Relaxed structures from a DFT study of Ga on Si's site next to interstitial C in SiC (P63mc)

They can include metastable forms and reference structures, such as a clean host or a free molecule. Learned potentials proposed many of the starting structures, and made any amorphous part.

A periodic cell (C201GaSi199, charge -1), relaxed in HSE06:
401
Lattice="15.3638 0 0 -7.6819 13.3055 0 0 0 20.1123" pbc="T T T"
Si 9.219 0.001 0
Si 12.29 0.001 0
Si -1.538 2.662 0.001
Si 7.683 2.662 0.001
Si 10.755 2.662 0
Si -3.073 5.322 0
Si -0.001 5.322 -0.001
Si 3.073 5.321 -0.001
Si 6.146 5.322 -0.001
Si 9.219 5.322 0
Si 1.536 7.983 -0.001
Si 4.609 7.983 -0.001
Si 3.073 10.645 -0.001
C 3.073 0.002 1.878
C 6.147 0.001 1.88
C 9.219 0.001 1.884
C 12.29 0.001 1.884
C 15.362 0.001 1.88
C -1.537 2.662 1.885
C 1.534 2.663 1.879
C 4.612 2.663 1.879
C 7.683 2.662 1.885
C 10.755 2.662 1.886
C -3.073 5.322 1.885
C -0.001 5.323 1.883
C 3.073 5.322 1.882
C 6.147 5.323 1.883
C 9.219 5.322 1.885
C -1.536 7.981 1.879
C 1.536 7.983 1.882
C 4.609 7.983 1.882
C 7.682 7.981 1.879
C 10.755 7.981 1.879
C -3.071 10.644 1.876
C 0.003 10.645 1.877
C 3.073 10.645 1.883
C 6.142 10.645 1.877
C 9.216 10.644 1.876
Si 0 1.774 2.514
Si 3.073 1.78 2.505
Si 6.146 1.774 2.514
Si 9.218 1.774 2.516
Si 12.291 1.774 2.516
Si -1.537 4.435 2.515
Si 1.536 4.436 2.512
Si 4.61 4.436 2.512
Si 7.682 4.435 2.515
Si 10.755 4.436 2.516
Si -3.073 7.098 2.514
Si 0 7.096 2.513
Si 3.073 7.096 2.513
Si 6.146 7.096 2.513
Si 9.218 7.098 2.514
Si -4.609 9.756 2.503
Si -1.532 9.756 2.503
Si 1.537 9.757 2.512
Si 4.609 9.757 2.512
Si 7.677 9.756 2.503
Si -6.147 12.419 2.508
Si -3.072 12.419 2.508
Si 0.001 12.418 2.512
Si 3.073 12.419 2.514
Si 6.145 12.418 2.512
C -0.001 1.773 4.404
C 3.073 1.79 4.385
C 6.146 1.773 4.404
C 9.219 1.774 4.406
C 12.291 1.774 4.406
C -1.537 4.436 4.406
C 1.535 4.439 4.4
C 4.61 4.439 4.4
C 7.682 4.436 4.406
C 10.755 4.437 4.407
C -3.072 7.098 4.405
C 0.001 7.096 4.402
C 3.073 7.096 4.402
C 6.145 7.096 4.402
C 9.218 7.098 4.405
C -4.609 9.753 4.383
C -1.525 9.753 4.382
C 1.538 9.756 4.4
C 4.607 9.756 4.4
C 7.67 9.753 4.382
C -6.146 12.418 4.392
C -3.073 12.418 4.392
C 0.002 12.417 4.4
C 3.073 12.418 4.404
C 6.143 12.417 4.4
Si 3.073 0.02 5.004
Si -1.535 2.66 5.029
Si 1.536 2.666 5.025
Si 4.609 2.666 5.025
Si 7.68 2.66 5.029
Si 10.755 2.662 5.029
Si -3.072 5.325 5.029
Si 0 5.325 5.026
Si 3.073 5.322 5.025
Si 6.145 5.325 5.026
Si 9.218 5.325 5.029
Si -4.609 7.99 5.028
Si -1.534 7.988 5.024
Si 1.537 7.983 5.025
Si 4.608 7.983 5.025
Si 7.679 7.988 5.024
Si -3.065 10.633 5
Si 0.002 10.642 5.025
Si 3.073 10.642 5.024
Si 6.144 10.642 5.025
Si 9.21 10.633 5
Si -1.537 13.299 5.027
Si 1.536 13.304 5.027
Si 4.609 13.304 5.027
Si 7.682 13.299 5.027
C 9.221 -0.001 6.912
C 12.288 -0.001 6.912
C 3.073 0.066 6.862
C -1.538 2.662 6.914
C 1.53 2.672 6.903
C 4.615 2.672 6.903
C 7.683 2.662 6.914
C 10.755 2.664 6.913
C -3.073 5.326 6.914
C -0.002 5.327 6.91
C 3.073 5.323 6.91
C 6.147 5.327 6.91
C 9.218 5.326 6.914
C -4.609 7.985 6.918
C -1.532 7.986 6.91
C 1.538 7.982 6.91
C 4.607 7.982 6.91
C 7.678 7.986 6.91
C -3.067 10.624 6.854
C 0.003 10.643 6.907
C 3.073 10.641 6.907
C 6.143 10.643 6.907
C 9.213 10.624 6.854
C -1.53 13.297 6.907
C 7.675 13.297 6.907
Si 1.523 0.889 7.539
Si 4.622 0.889 7.539
Si 7.683 0.884 7.543
Si 10.755 0.888 7.542
Si 13.826 0.884 7.543
Si 3.073 3.543 7.537
Si 0 3.554 7.54
Si 6.145 3.554 7.54
Si 9.218 3.552 7.542
Si 12.291 3.552 7.542
Si -1.535 6.216 7.539
Si 1.537 6.208 7.539
Si 4.608 6.208 7.539
Si 7.68 6.216 7.539
Si 10.755 6.218 7.542
Si -3.07 8.888 7.527
Si 0.004 8.874 7.539
Si 3.073 8.869 7.539
Si 6.141 8.874 7.539
Si 9.215 8.888 7.527
Si 1.539 11.528 7.539
Si 4.607 11.528 7.539
Si -4.609 11.616 7.452
Si -1.55 11.525 7.551
Si 7.695 11.525 7.551
C -5.281 11.645 9.196
C -3.938 11.645 9.196
C 7.717 0.9 9.434
C 10.755 0.9 9.433
C 13.793 0.9 9.434
C 1.412 0.965 9.395
C 4.733 0.965 9.395
C 3.073 3.543 9.433
C -0.019 3.578 9.433
C 6.165 3.578 9.433
C 9.224 3.565 9.434
C 12.285 3.565 9.434
C -1.535 6.216 9.433
C 1.539 6.205 9.434
C 4.606 6.205 9.434
C 7.68 6.216 9.433
C 10.755 6.236 9.435
C -3.045 8.876 9.433
C 0.02 8.864 9.436
C 3.073 8.866 9.435
C 6.125 8.864 9.436
C 9.19 8.876 9.433
C -1.37 11.531 9.446
C 1.58 11.536 9.432
C 4.565 11.536 9.432
C 7.515 11.531 9.446
Si 6.184 0.01 10.045
Si 15.325 0.01 10.045
Si 1.507 2.682 10.048
Si 4.638 2.682 10.048
Si 9.233 0.005 10.053
Si 12.276 0.005 10.053
Ga 3.073 0.172 10.093
Si 7.691 2.672 10.051
Si 10.755 2.671 10.053
Si 13.819 2.672 10.051
Si -3.076 5.338 10.052
Si -0.005 5.332 10.054
Si 3.073 5.312 10.052
Si 6.15 5.332 10.054
Si 9.221 5.338 10.052
Si -4.609 8.019 10.052
Si -1.519 7.977 10.053
Si 1.544 7.973 10.056
Si 4.601 7.973 10.056
Si 7.665 7.977 10.053
Si -2.824 10.607 10.122
Si 0.088 10.638 10.064
Si 3.073 10.64 10.058
Si 6.057 10.638 10.064
Si 8.969 10.607 10.122
C 6.153 -0.001 11.943
C 9.223 0 11.943
C 12.286 0 11.943
C 15.356 -0.001 11.943
C -1.539 2.664 11.941
C 1.535 2.66 11.944
C 4.61 2.66 11.944
C 7.685 2.664 11.941
C 10.755 2.666 11.941
C -3.073 5.329 11.941
C 0.001 5.323 11.943
C 3.073 5.317 11.943
C 6.145 5.323 11.943
C 9.219 5.329 11.941
C -4.609 7.993 11.939
C -1.529 7.983 11.945
C 1.54 7.978 11.946
C 4.605 7.978 11.946
C 7.674 7.983 11.945
C 3.073 10.639 11.949
C -3.044 10.64 11.978
C 0.021 10.637 11.956
C 6.124 10.637 11.956
C 9.189 10.64 11.978
C -4.609 13.293 12.056
Si -0.001 1.773 12.568
Si 3.073 1.769 12.592
Si 6.147 1.773 12.568
Si 9.219 1.775 12.568
Si 12.29 1.775 12.568
Si -1.537 4.437 12.568
Si 1.536 4.43 12.57
Si 4.609 4.43 12.57
Si 7.682 4.437 12.568
Si 10.755 4.44 12.567
Si -3.071 7.102 12.568
Si 0.004 7.092 12.573
Si 3.073 7.088 12.573
Si 6.141 7.092 12.573
Si 9.217 7.102 12.568
Si -1.513 9.75 12.597
Si 7.658 9.75 12.597
Si -4.609 9.764 12.563
Si 1.545 9.751 12.583
Si 4.6 9.751 12.583
Si -6.152 12.425 12.589
Si -3.066 12.425 12.589
Si 0.005 12.417 12.571
Si 3.073 12.416 12.572
Si 6.14 12.417 12.571
C -0.001 1.774 14.465
C 3.073 1.784 14.482
C 6.147 1.774 14.465
C 9.219 1.774 14.462
C 12.29 1.774 14.462
C -1.537 4.436 14.462
C 1.535 4.435 14.465
C 4.61 4.435 14.465
C 7.683 4.436 14.462
C 10.755 4.437 14.461
C -3.072 7.1 14.462
C 0.002 7.094 14.466
C 3.073 7.092 14.466
C 6.144 7.094 14.466
C 9.218 7.1 14.462
C -4.609 9.763 14.461
C -1.526 9.752 14.48
C 1.541 9.753 14.473
C 4.604 9.753 14.473
C 7.671 9.752 14.48
C -6.158 12.415 14.482
C -3.061 12.415 14.482
C 0.004 12.417 14.467
C 3.073 12.416 14.466
C 6.141 12.417 14.467
Si 3.073 -0.001 15.083
Si 6.15 0 15.09
Si 9.22 0 15.084
Si 12.29 0 15.084
Si 15.359 0 15.09
Si -1.537 2.661 15.082
Si 1.535 2.662 15.089
Si 4.611 2.662 15.089
Si 7.682 2.661 15.082
Si 10.755 2.662 15.081
Si -3.073 5.324 15.081
Si 0 5.321 15.084
Si 3.073 5.319 15.085
Si 6.145 5.321 15.084
Si 9.218 5.324 15.081
Si -4.609 7.988 15.081
Si -1.533 7.98 15.089
Si 1.538 7.979 15.088
Si 4.607 7.979 15.088
Si 7.679 7.98 15.089
Si -3.068 10.644 15.089
Si 0.007 10.644 15.091
Si 3.073 10.643 15.09
Si 6.139 10.644 15.091
Si 9.214 10.644 15.089
C 3.073 0 16.972
C 6.149 0.002 16.975
C 9.219 0.001 16.971
C 12.29 0.001 16.971
C 15.36 0.002 16.975
C -1.538 2.662 16.969
C 1.534 2.662 16.974
C 4.612 2.662 16.974
C 7.683 2.662 16.969
C 10.755 2.662 16.969
C -3.073 5.323 16.968
C -0.001 5.321 16.97
C 3.073 5.321 16.971
C 6.146 5.321 16.97
C 9.218 5.323 16.968
C -4.609 7.984 16.968
C -1.536 7.981 16.973
C 1.537 7.981 16.973
C 4.608 7.981 16.973
C 7.681 7.981 16.973
C -3.072 10.642 16.974
C 0.003 10.645 16.975
C 3.073 10.645 16.974
C 6.143 10.645 16.975
C 9.217 10.642 16.974
Si 1.536 0.886 17.599
Si 4.61 0.886 17.599
Si 7.684 0.889 17.6
Si 10.755 0.889 17.599
Si 13.826 0.889 17.6
Si -0.002 3.548 17.6
Si 3.073 3.547 17.599
Si 6.147 3.548 17.6
Si 9.219 3.549 17.598
Si 12.29 3.549 17.598
Si -1.537 6.207 17.599
Si 1.536 6.207 17.6
Si 4.609 6.207 17.6
Si 7.682 6.207 17.599
Si 10.755 6.209 17.596
Si -3.073 8.869 17.599
Si 0.001 8.869 17.6
Si 3.073 8.87 17.601
Si 6.145 8.869 17.6
Si 9.218 8.869 17.599
Si -4.609 11.531 17.598
Si -1.536 11.532 17.599
Si 1.538 11.533 17.601
Si 4.608 11.533 17.601
Si 7.681 11.532 17.599
C 1.535 0.887 19.489
C 4.61 0.887 19.489
C 7.684 0.889 19.491
C 10.755 0.889 19.49
C 13.826 0.889 19.491
C -0.002 3.548 19.49
C 3.073 3.548 19.49
C 6.148 3.548 19.49
C 9.219 3.549 19.49
C 12.29 3.549 19.49
C -1.537 6.208 19.489
C 1.536 6.208 19.49
C 4.609 6.208 19.49
C 7.682 6.208 19.489
C 10.755 6.208 19.488
C -3.073 8.869 19.489
C 0 8.87 19.49
C 3.073 8.87 19.491
C 6.145 8.87 19.49
C 9.218 8.869 19.489
C -4.609 11.531 19.488
C -1.535 11.532 19.488
C 1.538 11.533 19.49
C 4.608 11.533 19.49
C 7.681 11.532 19.488
Si -0.001 0.001 20.11
Si 3.073 0 20.109
Si 6.147 0.001 20.11
Si 1.535 2.661 20.11
Si 4.611 2.661 20.11
Si -4.609 7.982 20.109
Si -1.537 7.982 20.109
Si 7.682 7.982 20.109
Si -6.146 10.644 20.108
Si -3.072 10.644 20.108
Si 0.001 10.645 20.109
Si 6.144 10.645 20.109

A periodic cell (C201GaSi199, charge +1), relaxed in DD-r2SCAN (15.1% exact exchange):
401
Lattice="15.3472 0 0 -7.6736 13.291 0 0 0 20.0951" pbc="T T T"
C 6.143 0.002 1.882
C 9.213 0.003 1.884
C -1.524 2.665 1.881
C 1.559 2.665 1.851
C 4.616 2.662 1.874
C 7.679 2.661 1.882
C 10.74 2.665 1.869
C 0.018 5.335 1.852
C 3.076 5.321 1.877
C 6.143 5.319 1.882
C 9.209 5.32 1.881
C 12.266 5.332 1.852
C -4.604 7.978 1.882
C -1.535 7.981 1.875
C 1.543 7.984 1.874
C 4.608 7.977 1.882
C 7.675 7.976 1.883
C -6.136 10.632 1.882
C -3.067 10.635 1.881
C 0.003 10.637 1.882
C 3.074 10.637 1.882
C 6.142 10.633 1.881
C -4.599 13.289 1.875
C 4.608 13.287 1.869
C 7.681 13.274 1.852
Si 0.049 1.749 2.427
Si -1.531 4.485 2.428
Si 3.09 1.77 2.493
Si 6.146 1.773 2.506
Si 9.21 1.774 2.508
Si 12.259 1.762 2.462
Si 1.543 4.436 2.494
Si 4.609 4.432 2.507
Si 7.675 4.433 2.509
Si 10.743 4.437 2.497
Si -3.069 7.098 2.504
Si 0.007 7.109 2.493
Si 3.073 7.093 2.507
Si 6.141 7.09 2.51
Si 9.209 7.092 2.51
Si -4.601 9.749 2.509
Si 4.607 9.748 2.509
Si 7.676 9.747 2.509
Si -1.532 9.752 2.508
Si 1.539 9.754 2.506
Si -6.131 12.401 2.503
Si -3.064 12.405 2.508
Si 0.003 12.408 2.51
Si 3.072 12.406 2.508
Si 6.144 12.403 2.497
C 0.071 1.741 4.3
C -1.527 4.508 4.301
C 3.098 1.766 4.375
C 6.153 1.772 4.396
C 9.224 1.778 4.404
C 12.289 1.779 4.362
C 1.537 4.432 4.389
C 4.608 4.431 4.398
C 7.677 4.432 4.402
C 10.747 4.436 4.395
C -3.069 7.092 4.402
C 0.008 7.118 4.375
C 3.071 7.092 4.398
C 6.14 7.09 4.402
C 9.21 7.091 4.402
C -4.602 9.749 4.401
C 4.607 9.75 4.402
C 7.676 9.748 4.402
C -1.533 9.753 4.399
C 1.541 9.76 4.396
C -6.136 12.405 4.402
C -3.064 12.405 4.399
C 0.007 12.41 4.402
C 3.081 12.417 4.404
C 6.145 12.407 4.395
Si -1.467 2.698 4.574
Si 3.078 0 5.019
Si 6.144 0.001 5.021
Si 9.214 0.004 5.024
Si 12.294 0.002 5.014
Si 1.578 2.652 4.994
Si 4.62 2.657 5.015
Si 7.679 2.66 5.02
Si 10.752 2.673 5.015
Si -3.073 5.321 5.006
Si 3.073 5.319 5.018
Si 6.139 5.318 5.022
Si 9.206 5.321 5.021
Si 0.016 5.358 4.994
Si -4.604 7.979 5.02
Si -1.531 7.984 5.019
Si 1.541 7.99 5.015
Si 4.605 7.975 5.022
Si 7.673 7.975 5.022
Si -6.136 10.631 5.02
Si -3.067 10.635 5.022
Si 0.002 10.638 5.021
Si 3.073 10.638 5.02
Si 6.141 10.629 5.021
Si -7.672 13.287 5.006
C -1.232 2.833 6.348
C 15.337 0.006 6.913
C 1.644 2.589 6.85
C 4.63 2.652 6.901
C 7.665 2.654 6.906
C 10.706 2.654 6.915
C 3.064 5.314 6.904
C 6.137 5.316 6.907
C 9.204 5.317 6.91
C 12.277 5.306 6.913
C -0.006 5.447 6.85
C -4.606 7.979 6.906
C -1.548 7.989 6.906
C 1.542 8.001 6.901
C 4.602 7.974 6.907
C 7.672 7.975 6.907
C -6.137 10.63 6.906
C -3.071 10.633 6.907
C -0.003 10.636 6.906
C 3.061 10.629 6.906
C 6.136 10.63 6.91
C -4.599 13.273 6.906
C -1.535 13.288 6.906
C 1.531 13.29 6.911
C 4.581 13.262 6.915
C 13.469 2.461 7.335
Si 1.555 0.878 7.542
Si 4.606 0.881 7.535
Si 7.666 0.883 7.539
Si 3.102 3.528 7.522
Si 6.14 3.543 7.537
Si 9.165 3.546 7.543
Si -1.533 6.225 7.542
Si 1.536 6.24 7.522
Si 4.599 6.2 7.535
Si 7.666 6.205 7.538
Si 10.729 6.221 7.541
Si -3.072 8.869 7.538
Si -0.004 8.866 7.535
Si 3.068 8.863 7.537
Si 6.136 8.854 7.538
Si 9.204 8.859 7.539
Si -4.599 11.513 7.538
Si -1.537 11.518 7.536
Si 1.527 11.515 7.539
Si 4.584 11.482 7.543
Si 7.682 11.499 7.541
Si 10.723 0.875 7.56
Ga 0.222 3.673 7.612
Si 13.782 0.649 7.687
Si 12.056 3.638 7.688
C 1.527 0.881 9.436
C 4.6 0.883 9.426
C 7.668 0.884 9.429
C 10.74 0.885 9.446
C 3.056 3.536 9.42
C 6.13 3.542 9.427
C 9.193 3.542 9.434
C -1.544 6.2 9.436
C 1.52 6.196 9.42
C 4.596 6.199 9.424
C 7.667 6.201 9.427
C 10.735 6.206 9.432
C -3.074 8.861 9.428
C -0.005 8.859 9.426
C 3.062 8.855 9.427
C 6.134 8.857 9.427
C 9.204 8.859 9.428
C -4.607 11.516 9.428
C -1.539 11.517 9.426
C 1.53 11.516 9.429
C 4.594 11.508 9.434
C 7.672 11.511 9.432
C 13.807 0.835 9.518
C -0.022 3.532 9.546
C 12.23 3.566 9.518
Si 4.594 2.655 10.049
Si 3.059 5.311 10.042
Si 6.13 5.314 10.049
Si 1.526 7.969 10.049
Si 4.597 7.969 10.049
Si 1.528 2.648 10.081
Si 10.705 2.65 10.097
Si 7.657 2.655 10.056
Si 13.798 2.651 10.097
Si -3.081 5.346 10.093
Si -0.013 5.317 10.081
Si 9.198 5.318 10.055
Si -1.539 7.977 10.053
Si 7.668 7.972 10.051
Si 10.738 7.98 10.053
Si -3.072 10.632 10.051
Si -0.007 10.63 10.05
Si 3.057 10.622 10.056
Si 6.134 10.624 10.055
Si 9.21 10.627 10.053
Si -7.654 13.267 10.093
Si -4.605 13.287 10.053
Si -1.541 13.288 10.05
Si 1.522 13.285 10.059
Si 4.577 13.263 10.097
C 4.598 2.655 11.932
C 7.666 2.655 11.937
C 3.062 5.313 11.928
C 6.133 5.315 11.931
C 9.203 5.315 11.936
C -1.539 7.976 11.937
C 1.529 7.972 11.932
C 4.599 7.972 11.931
C 7.669 7.973 11.933
C 10.739 7.975 11.935
C -3.073 10.632 11.934
C -0.005 10.631 11.933
C 3.063 10.629 11.937
C 6.134 10.63 11.936
C 9.206 10.631 11.935
C -4.606 13.288 11.937
C -1.539 13.289 11.933
C 1.527 13.287 11.94
C 13.795 2.649 11.965
C 1.536 2.65 11.956
C 10.727 2.652 11.962
C -0.007 5.323 11.956
C 12.271 5.325 11.96
C 4.59 13.281 11.962
C 7.677 13.282 11.96
Si -0.002 1.768 12.58
Si 3.07 1.767 12.572
Si 6.131 1.77 12.563
Si 9.193 1.766 12.578
Si 12.264 1.765 12.588
Si -1.54 4.431 12.58
Si 1.531 4.429 12.57
Si 4.598 4.428 12.559
Si 7.666 4.429 12.564
Si 10.734 4.432 12.577
Si -3.073 7.097 12.576
Si -0.005 7.093 12.572
Si 3.064 7.085 12.559
Si 6.134 7.086 12.561
Si 9.204 7.089 12.564
Si -4.607 9.746 12.564
Si -1.539 9.747 12.564
Si 1.528 9.743 12.563
Si 4.598 9.742 12.564
Si 7.671 9.744 12.564
Si -6.134 12.399 12.576
Si -3.072 12.402 12.564
Si -0.008 12.401 12.565
Si 3.055 12.396 12.578
Si 6.135 12.397 12.577
C 4.601 4.429 14.449
C 3.066 7.088 14.448
C 6.136 7.088 14.45
C -0.003 1.77 14.462
C 3.07 1.769 14.458
C 6.135 1.771 14.451
C 9.201 1.769 14.461
C 12.27 1.769 14.468
C -1.539 4.43 14.462
C 1.533 4.43 14.455
C 7.67 4.429 14.451
C 10.738 4.43 14.46
C -3.072 7.092 14.459
C -0.003 7.092 14.458
C 9.206 7.088 14.452
C -4.606 9.747 14.451
C -1.537 9.747 14.452
C 1.531 9.746 14.451
C 4.601 9.745 14.451
C 7.671 9.746 14.452
C -6.138 12.402 14.459
C -3.071 12.404 14.452
C -0.004 12.403 14.453
C 3.062 12.401 14.461
C 6.135 12.402 14.46
Si 6.136 -0.001 15.073
Si 1.535 2.658 15.074
Si 4.603 2.658 15.072
Si 7.668 2.658 15.075
Si 10.736 2.657 15.08
Si 13.809 2.657 15.078
Si -0.001 5.318 15.074
Si 3.069 5.317 15.07
Si 6.135 5.316 15.07
Si 9.203 5.317 15.074
Si 12.274 5.318 15.077
Si -1.537 7.978 15.076
Si 1.533 7.975 15.072
Si 4.601 7.973 15.07
Si 7.671 7.974 15.072
Si 10.74 7.976 15.074
Si -3.071 10.633 15.072
Si -0.003 10.632 15.073
Si 3.065 10.629 15.075
Si 6.136 10.629 15.074
Si 9.208 10.63 15.074
Si -4.603 13.289 15.076
Si 1.528 13.288 15.079
Si 4.599 13.286 15.08
Si 7.673 13.288 15.077
C 3.071 -0.001 16.956
C 6.139 0 16.956
C 9.206 -0.001 16.959
C -1.536 2.658 16.958
C 1.536 2.659 16.955
C 4.606 2.659 16.954
C 7.672 2.659 16.957
C 10.74 2.659 16.96
C -3.072 5.318 16.957
C 0.001 5.319 16.955
C 3.071 5.318 16.951
C 6.138 5.317 16.954
C 9.205 5.318 16.955
C -4.606 7.977 16.955
C -1.535 7.978 16.956
C 1.536 7.977 16.954
C 4.604 7.975 16.954
C 7.672 7.975 16.955
C -6.139 10.631 16.955
C -3.07 10.633 16.955
C 0 10.634 16.956
C 3.068 10.632 16.957
C 6.138 10.63 16.955
C -7.674 13.289 16.957
C 4.603 13.289 16.96
Si 1.537 0.885 17.578
Si 4.605 0.887 17.582
Si 7.672 0.887 17.585
Si 10.741 0.885 17.583
Si 13.812 0.885 17.579
Si 0.001 3.546 17.577
Si 3.074 3.547 17.576
Si 6.139 3.546 17.582
Si 9.205 3.547 17.582
Si 12.276 3.545 17.579
Si -1.535 6.206 17.578
Si 1.539 6.206 17.576
Si 4.605 6.204 17.581
Si 7.671 6.204 17.582
Si 10.738 6.206 17.578
Si -3.071 8.862 17.582
Si 0.001 8.862 17.582
Si 3.071 8.861 17.582
Si 6.138 8.859 17.582
Si 9.207 8.86 17.583
Si -4.604 11.518 17.582
Si -1.535 11.519 17.583
Si 1.534 11.518 17.585
Si 4.604 11.516 17.582
Si 7.674 11.514 17.578
C 1.539 0.886 19.465
C 4.607 0.888 19.472
C 7.675 0.888 19.475
C 10.744 0.887 19.472
C 13.815 0.887 19.469
C 0.005 3.548 19.466
C 3.079 3.55 19.462
C 6.143 3.547 19.471
C 9.208 3.548 19.47
C 12.279 3.547 19.469
C -1.533 6.207 19.465
C 1.544 6.209 19.462
C 4.608 6.205 19.471
C 7.674 6.205 19.472
C 10.738 6.208 19.464
C -3.07 8.863 19.471
C 0.002 8.863 19.472
C 3.074 8.864 19.471
C 6.14 8.861 19.472
C 9.208 8.861 19.473
C -4.603 11.518 19.471
C -1.534 11.52 19.473
C 1.537 11.521 19.475
C 4.607 11.517 19.47
C 7.675 11.513 19.464
Si 3.073 -0.001 20.087
Si 6.141 0.001 20.092
Si 9.209 0.001 20.092
Si -1.531 2.661 20.074
Si 1.548 2.663 20.069
Si 4.611 2.661 20.086
Si 7.676 2.66 20.092
Si 10.74 2.662 20.08
Si -3.076 5.326 20.07
Si 0.01 5.327 20.069
Si 3.075 5.32 20.086
Si 6.141 5.319 20.092
Si 9.207 5.32 20.089
Si -4.605 7.978 20.09
Si -1.535 7.979 20.087
Si 1.54 7.98 20.086
Si 4.607 7.976 20.092
Si 7.674 7.976 20.093
Si -6.137 10.632 20.09
Si -3.068 10.634 20.092
Si 0.001 10.635 20.092
Si 3.072 10.635 20.092
Si 6.141 10.631 20.089
Si -7.669 13.282 20.07
Si 4.605 13.288 20.08
